DFT results

At the DFT (r2SCAN) level, AlInAu$_2$Pt$_2$Ti$_2$ in P-4m2 (using the Ti$_2$Pt$_2$Cu$_2$InAl cell parameters) shows a mean distance to the nearest neighbour of 2.648 Å and a mean distance from the Au site to its 13 nearest neighbours of 2.831 Å.
According to PET-OMAD-S (machine-learned potential), Si$_2$GeSn in P-4m2 has an energy of formation of 0.1 eV/atom.
According to DFT-PBEsol, the gadolinium gallium oxide GdGa$_3$O$_6$ in R3 (uniaxial [0001] strain of -2.4%) has a volume of 11 Å³/atom.
According to WC+SOC, Ba$_2$Y$_2$LiAg$_3$ intermetallic in I4mm (uniaxial [001] strain of -1.5%) has a calculated band gap of 0.0 eV.
According to DFT (LDA), LiCdInSe3 in Cm (+2.4% biaxial strain in the (001) plane) has an energy relative to the unstrained cell of 4.686 meV/atom and a mean in-plane stress, positive in tension of 1.234 GPa.
According to hybrid DFT (HSE06), Rh4Cu in I4/m has an energy of formation of 0.0 eV/atom.
At the DFT-PBEsol level, KC$_2$S$_2$ in I4/mmm shows a lowest optical phonon at the zone centre (negative if imaginary) of 49.81 cm⁻¹, a mean electronic relative permittivity of 3.804, a long-wavelength refractive index (mean over directions) of 1.950 and a birefringence (extraordinary less ordinary index) of -0.500.
At the SevenNet-l3i5 (machine-learned potential) level, In2Al2Sb3As in P-4m2 shows a volume of 32 Å³/atom.
At the hybrid DFT (HSE06) level, Mg$_2$NbPd$_3$ intermetallic in P4/mmm ((100) in-plane biaxial strain of +1%) shows a calculated band gap of 0.0 eV.
At the PBEsol+DMFT level, Ti2AlC in R-3m shows a largest lasting moment of a d shell in the paramagnet of 0.039 μB, a largest instantaneous moment of a d shell of 1.551 μB and a mass enhancement of the quasiparticles of 1.099.
According to r2SCAN+D3(BJ)-ATM, the titanium oxide Ti$_3$O in R-3c has an energy of formation of -1.5 eV/atom.
According to r2SCAN+D3(BJ)-ATM, BiRb$_2$SbO$_4$ in C2 has a mean electronic relative permittivity of 3.577 and a long-wavelength refractive index (mean over directions) of 1.891.